First-principles data

Q: What does PBE+D3(BJ) give for TaSnSe$_{4}$ in P2/m, No. 10?
A: The N(E$_{F}$) is 0.490 states/eV per atom.

Task: estimate the PBEsol result for an atomically thin sheet of Al$_{3}$BN$_{4}$.
Answer: average distance from each atom to its closest neighbor 1.619 Å, vertical distance between the top and bottom atoms 0.000 Å, lattice constant a 5.936 Å, avg. distance from B to its 3 NNs 1.515 Å and avg. distance from Al to its 3 NNs 1.786 Å

Q: What does LDA give for an Al$_{\mathrm{Zn}}$ center (next to 3 S and 1 Se) in ordered ZnS$_{0.5}$Se$_{0.5}$ in R3m, No. 160 (1-in-14 replacement)?
A: The computed largest E$_{g}$ near the Fermi energy is 1.168 eV and the computed highest occupied to lowest unoccupied eigenvalue gap is 0.000 eV.

Q: What does MACE-MPA-0 (machine-learned potential) give for ordered K$_{1.5}$Na$_{0.5}$TeO$_{4}$ in P$\bar{3}$m1, No. 164?
A: The formation energy from the elements is -1.55 eV/atom.